Calculated properties

crystal; symmetry; system; theory; remark; defect formation energy [eV]
TiW2NbSi4; No. 25; neutral tungsten vacancy (next to 6 Si, 4 Ti and 2 W), 32-atom supercell, referenced to the pure elements; GGA-PBEsol; -; 1.64
ordered Hf0.5Zr0.5S1.5Se0.5; No. 156; neutral sulfur vacancy (site 2 of 3), 24-atom supercell, referenced to the pure elements; GGA-PBE; doubtful: it includes the strain energy of another functional's geometry; 4.14
VW2N3; No. 187; neutral antisite tungsten on the vanadium sublattice, 24-atom supercell, referenced to the pure elements; r²SCAN; doubtful: it includes the strain energy of another functional's geometry; 2.57
IrCo2; No. 164; neutral antisite cobalt on the iridium sublattice, Ir-rich environment, 27 atoms per supercell; MACE-MPA-0 (machine-learned potential); not the ground state; -0.29
InGa2Al3N6; No. 156; neutral aluminum self-interstitial, 48-atom supercell, referenced to the pure elements; GGA-PBEsol; doubtful: it includes the strain energy of another functional's geometry; 5.43
CaPbF4; R-3m; neutral F vacancy (next to 1 Ca, 6 F and 3 Pb), under -1% of biaxial strain in the (0001) plane ({111} on the underlying cubic axes), 24-atom cell, from the pure elements; GGA-PBEsol; -; 5.07
HfNbO4; No. 115; neutral lithium interstitial, 24-atom supercell, referenced to the pure elements; LDA; doubtful: it includes the strain energy of another functional's geometry; 0.30
ordered Sn0.25Si0.75O2; No. 65; neutral silicon vacancy (site 1 of 2), 24-atom supercell, referenced to the pure elements; GGA-PBEsol; -; 13.38